YB₄ (P4/mbm, no. 127) (metal: Al, role: anode) was studied in DFT (r2SCAN), where its gravimetric Al capacity (0.05 V lower cut-off) equals 0 mAh/g.